Calculated properties

crystal	space group	case	functional	VBM depth below vacuum [eV]
BaNa2Se4Si(100) surface	#121	7.4 Å thick layer	AM05	5.53